First-principles data

## gas-phase oxidative addition Ir(acac)(CO)2 + N2H4 → Ir(acac)(NH2)2(CO)2, acac: acetylacetonate
ωB97X-D3(BJ) results
Hirshfeld charge on the Ir in the product: 0.34 e

## the gas-phase dissociative electron attachment e⁻ + V(NH2) → V + NH2⁻
ωB97M-V//ωB97X-D3(BJ) results
remark: not checked against measurements; a ground state's spin is unsure
thermochemical threshold energy at 0 K: 2.66 eV

## β-Si3N4(0001) with 6.0 OH and 6.0 NH per nm², after replacing 4.0 OH per nm² by F, 1.50 nm² cell
r2SCAN+rVV10 results
remark: the starting surface has a lower form
number of broken back bonds in the cell: 0.0

## Mo (Im-3m), cleavage on the (100) plane, cut between atomic planes 1.58 Å apart
DFT-r2SCAN results
remark: r2SCAN probably overstates the clean faces' magnetism
traction (at a rigid opening of 1.05 Å): 37.1 GPa
traction (at a rigid opening of 1.4 Å): 28.9 GPa
traction (at a rigid opening of 1.9 Å): 18.0 GPa
traction (at a rigid opening of 2.6 Å): 8.15 GPa
traction (at a rigid opening of 3.6 Å): 2.96 GPa

## amorphous InGaZnO4 of low density (5.24 g/cm³), In atom (with a share of the trapped electrons; neighbours O at 2.29, 2.41 and 2.50 Å; nearest metal Zn at 3.04 Å; 2.51 Å from the defect) at interstitial H (charge -1; as a hydroxyl; nearest metals In at 2.5 Å, In at 2.7 Å, Zn at 2.8 Å, In at 2.8 Å and In at 3.1 Å)
HSE06 ΔSCF on r2SCAN geometries results
remark: not checked against measurements; a learned potential made the glass; metals trap two of the electrons, and in HSE06 such forms are almost never as stable as charge +1; includes a lasting rearrangement of the glass; without the cell's charged background, about 0.2 eV higher per unit of positive charge
core-level In 3d binding-energy shift (relative to its element's mean in the defect-free film): -0.39 eV

## Co(PF3)* → Co* + PF3* step on silicon-terminated CoSi2(111)
harmonic transition-state theory on RPBE//rev-vdW-DF2 results
remark: the barrier may be too low, as DFT didn't follow the whole path
log10 of the forward rate constant in s⁻¹ (200 °C): -5.2
log10 of the forward rate constant in s⁻¹ (300 °C): -2.0
log10 of the forward rate constant in s⁻¹ (400 °C): 0.3
log10 of the backward rate constant in s⁻¹ (300 °C, per site at unit coverages): 4.2

## free-standing β-Ga2O3 (100) slab (C2/m phase) with 6 cation layers, indexing cell 12.2 × 3.0 × 5.8 Å, surface cell 2×1, H2O coverage per face: 4 per 35 Å²
r2SCAN+rVV10 results
remark: not checked against measurements
surface stress along the cell's 6.08 Å edge (positive if tensile): 0.41 N/m
surface stress perpendicular to the cell's 6.08 Å edge (positive if tensile): 1.73 N/m
magnitude of the shear surface stress along the cell's 6.08 Å edge: 0.20 N/m

## monoclinic zirconia (#14), F-H pair (F_O–H_i), charge +1, spin 1/2, on the O site with 3 Zr at a mean 2.09 Å, about C1 symmetry, nucleus: Zr with 7 O at 2.07 to 2.31 Å, 3.31 Å from the atom with the most spin
PBEsol on HSE06 geometries results
remark: not checked against measurements; this charge is never the stable one
quadrupole coupling eQVzz/h of ⁹¹Zr: -20.5 MHz